* gas-phase dissociation GeMe3(OMe)⁺ → GeMe3 + OCH3⁺ (rearranged): ωB97M-V//ωB97X-D3(BJ) (remark: not checked against measurements) dissociation energy at 0 K 2.27 eV
* gas-phase dissociation 2-C4F6⁺ → CF3CC + CF3⁺, parent molecule: hexafluoro-2-butyne: ωB97M-V//ωB97X-D3(BJ) (remark: not checked against measurements) dissociation energy at 0 K 2.39 eV
* the gas-phase dissociation SeH(SiMe3)⁺ → SeH⁺ + SiMe3: ωB97M-V//ωB97X-D3(BJ) (remark: not checked against measurements) dissociation energy at 0 K 4.85 eV
* F loss from TiFCl⁺ to give TiCl⁺ in the gas phase: ωB97M-V//ωB97X-D3(BJ) (remark: not checked against measurements) dissociation energy at 0 K 5.32 eV
* the gas-phase dissociation Ta(NtBu)(NEt2)⁺ (rearranged) → Ta(NtBu) + NEt2⁺ (rearranged): ωB97M-V//ωB97X-D3(BJ) (remark: not checked against measurements) dissociation energy at 0 K 2.94 eV
* gas-phase dissociation Htfac⁻ → CH3C(O)CHC(CF2)OH⁻ + F, parent molecule: trifluoroacetylacetone (enol): ωB97M-V//ωB97X-D3(BJ) (remark: not checked against measurements) dissociation energy at 0 K 3.64 eV
* gas-phase dissociation Nb(OMe)⁻ → Nb + OCH3⁻: ωB97M-V//ωB97X-D3(BJ) (remark: not checked against measurements) dissociation energy at 0 K 3.38 eV
* anion dissociation (SiCl₂Br₂⁻ → SiClBr₂⁻ + Cl, gas phase): ωB97M-V//ωB97X-D3(BJ) (remark: not checked against measurements) dissociation energy at 0 K 2.53 eV
* gas-phase dissociation Ti(NHMe)(OMe)3⁻ → Ti(NHMe)(OMe)2 + OCH3⁻: ωB97M-V//ωB97X-D3(BJ) (remark: not checked against measurements) dissociation energy at 0 K 2.90 eV
* the gas-phase dissociation AlCl3(SMe2)⁻ (in loosely held pieces) → AlCl3⁻ + Me2S: ωB97M-V//ωB97X-D3(BJ) (remark: not checked against measurements) dissociation energy at 0 K 1.11 eV
* gas-phase dissociation GePhCl3⁻ → GePhCl2 + Cl⁻: ωB97M-V//ωB97X-D3(BJ) (remark: not checked against measurements) dissociation energy at 0 K 1.73 eV
* gas-phase unimolecular decomposition of the OsI₃ cation to OsI₂ + I⁺: ωB97M-V//ωB97X-D3(BJ) (remark: not checked against measurements; includes a large, rough spin-orbit shift) dissociation energy at 0 K 3.91 eV
* SnH⁻ + CF₃ dissociation channel of gas-phase SnH(CF₃)⁻: ωB97M-V//ωB97X-D3(BJ) (remark: not checked against measurements) dissociation energy at 0 K 3.04 eV
* anion dissociation (WF₅Cl⁻ → WF₄Cl⁻ + F, gas phase): ωB97M-V//ωB97X-D3(BJ) (remark: not checked against measurements) dissociation energy at 0 K 5.42 eV
* MnBr(CO)⁻ + CO dissociation channel of gas-phase MnBr(CO)₂⁻: ωB97M-V//ωB97X-D3(BJ) (remark: not checked against measurements; a ground state's spin is unsure; spin-contaminated) dissociation energy at 0 K 1.09 eV
* the gas-phase dissociation IrO2(OH)⁺ → IrO2⁺ + OH: ωB97M-V//ωB97X-D3(BJ) (remark: not checked against measurements; the double hybrid and the other functionals disagree) dissociation energy at 0 K 3.72 eV
* the gas-phase dissociation TiCl3(OAc)⁻ → TiCl2(OAc)⁻ + Cl: ωB97M-V//ωB97X-D3(BJ) (remark: not checked against measurements; far from the other functionals) dissociation energy at 0 K 4.44 eV
* gas-phase unimolecular decomposition of the AgCl(PH₃) cation to Ag(PH₃) + Cl⁺: ωB97M-V//ωB97X-D3(BJ) (remark: not checked against measurements) dissociation energy at 0 K 8.06 eV
* gas-phase dissociation Al(OMe)2⁻ → Al(OMe) + OCH3⁻: ωB97M-V//ωB97X-D3(BJ) (remark: not checked against measurements) dissociation energy at 0 K 2.60 eV
* Cl loss from NHCl₂⁺ to give NHCl⁺ in the gas phase: ωB97M-V//ωB97X-D3(BJ) (remark: not checked against measurements; a ground state's spin is unsure) dissociation energy at 0 K 3.00 eV
* gas-phase dissociation HfCl3(StBu)⁺ → HfCl3⁺ + StBu: ωB97M-V//ωB97X-D3(BJ) (remark: not checked against measurements) dissociation energy at 0 K 2.81 eV
* gas-phase dissociation nBuOH⁺ (rearranged) → CH3CH2CH2CHOH + H⁺, parent molecule: 1-butanol: ωB97M-V//ωB97X-D3(BJ) (remark: not checked against measurements) dissociation energy at 0 K 8.03 eV
* gas-phase dissociation SiH(OEt)⁺ → Si(OEt)⁺ + H: ωB97M-V//ωB97X-D3(BJ) (remark: not checked against measurements) dissociation energy at 0 K 0.82 eV
* gas-phase dissociation Si(iBu)F3⁺ → SiF3⁺ + iBu: ωB97M-V//ωB97X-D3(BJ) (remark: not checked against measurements) dissociation energy at 0 K 2.94 eV
* gas-phase dissociation Ni(CO)2(py)⁻ → Ni(CO)(py)⁻ + CO, py: pyridine: ωB97M-V//ωB97X-D3(BJ) (remark: not checked against measurements; the double hybrid and the other functionals disagree) dissociation energy at 0 K 1.01 eV
* I loss from MgI(NH₂)⁺ to give Mg(NH₂)⁺ in the gas phase: ωB97M-V//ωB97X-D3(BJ) (remark: not checked against measurements) dissociation energy at 0 K 1.68 eV
* gas-phase dissociation SiH3Et⁺ → SiH3⁺ + C2H5: ωB97M-V//ωB97X-D3(BJ) (remark: not checked against measurements) dissociation energy at 0 K 1.87 eV
* gas-phase dissociation GeMe3Br⁺ → GeMe3 + Br⁺: ωB97M-V//ωB97X-D3(BJ) (remark: not checked against measurements) dissociation energy at 0 K 6.07 eV
* anion dissociation (SiOFBr⁻ → SiOF⁻ + Br, gas phase): ωB97M-V//ωB97X-D3(BJ) (remark: not checked against measurements) dissociation energy at 0 K 2.35 eV
* anion dissociation (GeF₂⁻ → GeF⁻ + F, gas phase): ωB97M-V//ωB97X-D3(BJ) (remark: not checked against measurements) dissociation energy at 0 K 5.44 eV
* gas-phase dissociation Cu(OtBu)⁺ → Cu + OtBu⁺ (rearranged): ωB97M-V//ωB97X-D3(BJ) (remark: not checked against measurements) dissociation energy at 0 K 0.44 eV
* gas-phase dissociation SrCp2⁺ → SrCp + Cp⁺: ωB97M-V//ωB97X-D3(BJ) (remark: not checked against measurements) dissociation energy at 0 K 4.73 eV